Computed values

PBE+D3 run on PbFCl-type SrFCl (remark: doubtful) finished: hole mass (harmonic mean over directions) = 1.587 m_e
DFT (PBEsol) run on TaWMoN₃ (P3m1), neutral vacant W site, 24-atom simulation cell finished: mean outward shift of the defect site's first shell of neighbours = 0.055 Å, largest shift of a host atom = 0.093 Å